Simulation summary

formula	symmetry	case	functional	remark	heat of formation [eV per atom]
Pd4AuIn	C2/m	-	vdW-DF-C09	-	-0.30
ZnAl2S2TeSe	P1	-	r2SCAN meta-GGA	-	-0.97
PS2	P-3m1	-	DFT-LDA	-	-0.24
SrPdCuZn	R3m	-	DFT-LDA	doubtful: it includes the strain energy of another functional's geometry	-0.33
In4Al3As4Sb3	R3m	-	PET-OMAD-S (machine-learned potential)	-	-0.17
Co5GaAl4	P4/mmm	-	HSE06 hybrid DFT	-	-0.38
HfTiFe3Sb2	Cm	ordered Cm structure	HSE06 hybrid DFT	-	0.01
TaW3S7Te	P3m1	-	TM	doubtful: it includes the strain energy of another functional's geometry	-0.85
Li2TeCl6	P-31c	-	vdW-DF3-opt1	-	-1.34
Mg3RuPd2InGe2	Amm2	-	r²SCAN+rVV10+SOC	-	-0.43
TiAlSe3	Pnma	-	r2SCAN meta-GGA	-	-0.98
Ga3AlN3P	Pm	-	HSE06 hybrid DFT	doubtful: it includes the strain energy of another functional's geometry	-0.57
MgCdC2N4	R-3m	-	RPA@r²SCAN	doubtful: it includes the strain energy of another functional's geometry	-0.26
Ni3P2	P-4m2	-	DFT (PBEsol)	-	-0.46
ZrCrNb2C4	C2/m	-	MACE-MPA-0 (machine-learned potential)	-	-0.42
Lu4PdPtAl2	Pmm2	-	DFT (PBEsol)	-	-0.70
PdNS2F6	Cmmm	-	vdW-DF-C09	doubtful: it includes the strain energy of another functional's geometry	-1.09
Ag3AsS3Te	R3m	-	HSE06 hybrid DFT	-	-0.05
Fe5B2Pb	I4/mcm	-	MS-B86bl	doubtful: it includes the strain energy of another functional's geometry	0.04
HfVSnS6	Cm	-	r²SCAN+D3(BJ)	doubtful: it includes the strain energy of another functional's geometry	-1.13
Zr2TiTaS8	P-3m1	-	PET-OMat-S (machine-learned potential)	doubtful: it includes the strain energy of another functional's geometry	-1.32
TiCu5As	P4/mmm	-	optPBE-vdW	doubtful: it includes the strain energy of another functional's geometry	0.12
Ir4SiGe	Pmn2_1	-	SevenNet-0 (machine-learned potential)	doubtful: it relaxed to a cell whose proportions differ from the given one's by over 8%	-0.28
V3Se2Te4	P3m1	spins ferromagnetic	DFT-LDA	doubtful: it includes the strain energy of another functional's geometry	-0.39